Simulation summary

| formula | symmetry | system | functional | remark | result |
|---|---|---|---|---|---|
| NH2/H-terminated AlN(10-10) (one NH2 on each surface Al, one H on each surface N) | - | band of the Al-N stretch of NH2 bonded to Al and Hf (one mode per cell) at the reacting site after the step N-H* + HfCl4 → N-HfCl3* + HCl, lateral cell size 0.9 nm² | rev-vdW-DF2 | not checked against measurements; the product may have lower forms; less sure, as it couples to atoms that were held | integrated IR absorption intensity per cell, polarised along the surface normal 4.9 km/mol |
| one additional H atom incorporated in an amorphous Ti35Al15N50 matrix | - | in one cell, at the highest saddle of the easiest endless path, with nearby atoms Ti 1.73, Ti 1.84, N 2.23 Å away, without zero-point energy | PBEsol on rescaled r2SCAN geometries | not checked against measurements; for H in metallic glasses such barriers are mostly above the measured ones; a learned potential made the glass | overall activation barrier per atom for permeation from H2 in the gas phase 1.12 eV; energy barrier to diffusion E_diff 1.83 eV |
| a-SiO2 (4.1 Si-CH3/nm²) | - | Cl atom (bonded to Si of the surface) of reacted Cl2 (split into CH3Cl (with CH3 from the slab, with no bond to the surface) and Cl (on Si)), surface concentration Γ = 0.69 nm⁻² | r2SCAN ΔSCF on r2SCAN+rVV10 geometries | its lab check passed, but had no case like this; one small patch, and a learned potential made the glass; other products may be lower | Cl 2p3/2 binding energy (referenced to the vacuum level of the adsorbate-free surface, calibrated to one measured line) 205.42 eV |
| dissociation of adsorbed cyclo[C(O)CCHCH2CCHCHCH2] into cyclo[C(O)CCHCHCCHCHCH2]* and H* on Rh(211) | - | - | harmonic transition-state theory on optB88-vdW//rev-vdW-DF2 | the same calculation in rev-vdW-DF2 missed its lab check on barriers | log10(k_f/s⁻¹) at 200 °C 6.6; log10(k_f/s⁻¹) at 300 °C 7.7; log10(k_f/s⁻¹) at 400 °C 8.4; log10 of the reverse reaction rate per site in s⁻¹ at unit coverages and 300 °C 4.2 |
| bixbyite yttrium oxide | - | point defect V_O, total spin moment of 1 μB in the +1 charge state and 0 μB in the 0 charge state | hybrid DFT (HSE06) | such values missed their lab check | Franck–Condon relaxation energy in charge state +1 after a vertical transition from charge state 0 0.79 eV; Huang–Rhys factor in charge state +1, starting from the geometry of charge state 0 17; effective phonon energy ħΩ in charge state +1, along the +1/0 configuration coordinate 37 meV; Franck–Condon relaxation energy in charge state 0 after a vertical transition from charge state +1 0.76 eV; Huang–Rhys factor in charge state 0, starting from the geometry of charge state +1 17; effective phonon energy ħΩ in charge state 0, along the +1/0 configuration coordinate 36 meV |
| Si | Fd-3m | S on Si's site at the intrinsic stacking fault on (111), charge 0, relative to its site in the bulk | r2SCAN (VASP) | not checked against measurements | E_site at d = 0.4 Å from the fault center (hexagonal layer) -0.180 eV; E_site at d = 2.8 Å from the fault center (hexagonal layer) 0.071 eV; relative energy of the site with local cubic stacking at a distance of 3.6 Å from the middle of the fault -0.100 eV; relative energy of the site with local cubic stacking at a distance of 5.9 Å from the middle of the fault 0.046 eV; relative energy of the site with local cubic stacking at a distance of 9.8 Å from the middle of the fault -0.006 eV |
| α-alumina | - | point defect C_i, total spin moment of 1 μB in the -1 charge state and 0 μB in the -2 charge state | DFT (r2SCAN) | such barriers missed their lab check, and real ones can be far lower | classical electron capture barrier at charge -1 from the configuration coordinate diagram 0.03 eV; non-radiative electron-capture barrier by Marcus theory, starting from charge state -1 0.06 eV; Marcus barrier height for hole trapping at the defect with charge -2 1.20 eV |
| the aqueous cleavage of the Si-O bond of Si(CH2SiH3)(OH)2-OSiH3 (a cluster model of a low-k film or a silane's monolayer) by HF | - | 3 further explicit waters, etchant at 1 mol/L, associative path | ωB97M-V/SMD//B3LYP-D4 | this method missed its lab check; the change with temperature is unreliable | Gibbs free energy barrier at 80 °C (largest rise from the reactants or any preceding minimum) 72.8 kJ mol⁻¹; lg(k/s⁻¹) per bond from Eyring theory at 80 °C and c(etchant) = 1 mol/L 2.1 |
| hydroxylated monoclinic ZrO2 (-111) surface with a bridging OH density of 4.5 nm⁻² | - | reaction O-H* + Zr(NMe2)4 → O-Zr(NMe2)3* + HNMe2 (Zr(NMe2)4 = tetrakis(dimethylamido)zirconium), supercell area 1.33 nm², p_gas = 10 Pa | transition-state theory on rev-vdW-DF2//r2SCAN+rVV10 | this method missed its lab check on sticking probabilities; a lower path may exist | lg(k_rev/s⁻¹), T = 250 °C 6.6; log10 of the reactive sticking probability at 250 °C 0.0 |
| interstitial O in amorphous In-Ga-Zn oxide (In:Ga:Zn = 3:1:2) | - | mean over sites | DD-PBE0 | a learned potential made the glass; not checked against measurements, and a related check on crystals missed | charge-state transition level (0/−2) under the CBM 1.05 eV; charge-state transition level (0/−2) referenced to the VBM 1.93 eV |
| Ir(111) with adsorbed Ir(CH2CHCH2)3 | - | - | optB88-vdW//rev-vdW-DF2 | the same calculation in rev-vdW-DF2 missed its lab check on binding energies | ΔG_ads (harmonic approximation, 200 °C, 10 Pa) -0.07 eV; ΔG_ads (harmonic approximation, 300 °C, 10 Pa) 0.21 eV; ΔG_ads (harmonic approximation, 400 °C, 10 Pa) 0.49 eV |
| N occupying the oxygen site in amorphous 2:2:1 In-Ga-Zn oxide | - | mean value over the sites | hybrid DFT (HSE06) | a learned potential made the glass; not checked against measurements, and a related check on crystals missed | charge-state transition level (+1/−1) referenced to the VBM 1.64 eV |
| SiO2-covered 4H-SiC(11-20) | - | added F atom (bonded to 1 Si at 1.60 Å; 0.4 Å into the amorphous SiO2 from the interface) at a Si dangling bond (backed by three C) with added F (charge 0; 0.2 Å into the 4H-SiC from the interface) in a stack | HSE06 ΔSCF | atoms' shifts narrowly missed their lab check; one small model of the interface | BE(F 1s) from the valence-band edge E_V of 4H-SiC after calibration against a single measured line 684.25 eV |
| PbTiO3(001) thin-film capacitor (polar tetragonal P4mm phase) with Rh-terminated RhAl(001) electrodes at zero bias (short circuit) | - | abrupt interfaces, CsCl-type RhAl strained to match a single-domain, TiO2-terminated film of 17 cation planes | r2SCAN+rVV10 | the same calculation in HSE06 missed its lab check; the electrode is strained by up to 7.8%; carriers spilled into the film in r2SCAN+rVV10, so barriers and fields reflect a pinned band edge, not the interface | φ_Bn at the interface where P points from the electrode into the film 0.79 eV; E_C − E_F at the interface that the polarisation points towards -0.31 eV; φ_Bp at the interface where P points from the electrode into the film 1.21 eV; hole injection barrier at the electrode to which the polarization points 2.31 eV |
| tetragonal perovskite lead titanate | - | point defect Hf_Ti, Δμ_i = 0 for all elements, relative to the elemental phases | r2SCAN with HSE06 band edges | not checked against measurements | defect formation energy at mid-gap -0.81 eV; most stable charge state with the Fermi level at midgap 0.00 e |
| surface dissociation step HN(CH3)2* + * → N(CH3)2* + H* on Al/Sc-terminated Al3Sc(111) | - | - | r2SCAN+rVV10//rev-vdW-DF2 | not checked against measurements | ΔE_r (each adsorbed species calculated separately) -0.07 eV |
| MgO | Fm-3m | N on O's site, in its lowest form at each charge | DFT (r2SCAN) | not checked against measurements | relaxation volume in charge state 0 3.1 Å^3 |
| ZnEt2 adsorbed on hydroxylated monoclinic HfO2(-111), with 2.3 terminal OH and 2.3 bridging OH per nm² | - | undissociated, 0.76 molecules/nm² | r2SCAN+rVV10 | - | energy cost of deforming the surface to its adsorbed geometry 0.63 eV; adsorbate strain energy (distortion/interaction analysis) 0.88 eV; E_int between the deformed adsorbate and surface -3.11 eV; nonlocal vdW term of the adsorption energy -0.58 eV |
| gaseous Pd(OH)2⁻ | - | doublet, anion of: dihydroxopalladium | ωB97X-D3(BJ) | - | Pd partial atomic charge (Hirshfeld) 0.14 e; Hirshfeld group charge of each hydroxido ligand -0.57 e; integrated spin density on the Pd atom (Hirshfeld partitioning) 0.79; ρ_spin per OH ligand (Hirshfeld) 0.10 |
| amorphous 3:2:1 indium-gallium-zinc oxide | - | In atom (neighbours O at 2.05, 2.13, 2.13, 2.19 and 2.22 Å; nearest metal In at 3.06 Å; 4.76 Å from the defect) at an O vacancy (charge +1; the missing O was bonded to 1 In and 2 Ga; nearest metals In at 2.1 Å, Ga at 2.2 Å, Ga at 2.4 Å, Ga at 3.2 Å and In at 3.8 Å) | DFT (r2SCAN) | a learned potential made the glass; this form is never the stable one in HSE06 | s-projected atomic spin population (PAW sphere) 0.002 electrons; spin-up minus spin-down p occupancy of the atom's PAW sphere 0.001 electrons; d contribution to the atomic spin moment inside the PAW sphere 0.000 electrons |
| WOF3 adsorbed on W(110) | - | - | detailed balance with unit sticking on r2SCAN+rVV10//rev-vdW-DF2 | the same calculation in rev-vdW-DF2 missed its lab check on binding energies | log10(k_des/s⁻¹) at 200 °C -33.8; log10(k_des/s⁻¹) at 300 °C -24.6; log10(k_des/s⁻¹) at 400 °C -18.1 |
| amorphous 2:1:2 indium-gallium-zinc oxide | - | O atom (bonded to 2 In, 1 Ga and 1 Zn; 3.31 Å from the defect) at an O vacancy holding one H (charge +1; as H on metal; the missing O was bonded to 2 In and 2 Zn; nearest metals In at 2.1 Å, In at 2.3 Å, Zn at 2.5 Å, Zn at 3.1 Å and In at 3.7 Å) | LAK on r2SCAN geometries | such values missed their lab check; a learned potential made the glass | ¹⁷O quadrupolar coupling constant C_Q -1.40 MHz |
| cyclo[C(CHCH3)CHCHCHCH] adsorbed on Al-terminated RuAl(100) precovered with 7.4 Al per nm² | - | simulation cell of 1.07 nm² in the surface plane | r2SCAN+rVV10//rev-vdW-DF2 | the same calculation in rev-vdW-DF2 missed its lab check on clean surfaces; an adsorbed state may be short-lived | adsorption energy E_ads (negative = bound) -2.24 eV; shift in adsorption energy vs. the clean surface (positive if weaker) 0.39 eV |
| zinc-blende gallium arsenide | - | (V_Ga + H_i) complex, charge 0, spin 1, about Cs symmetry, nucleus: H with 1 As at 1.51 Å, part of the defect, 2.95 Å from the atom with the most spin | hybrid DFT (HSE06) | the ground state is unsure | ¹H isotropic hyperfine coupling constant 1.12 MHz; electron–nuclear dipolar coupling A_dip of ¹H (A∥ = A_iso + 2A_dip) 0.70 MHz; local spin population from Voronoi analysis 0.040 electrons; s-projected spin magnetization within the atom's PAW sphere 0.001 electrons |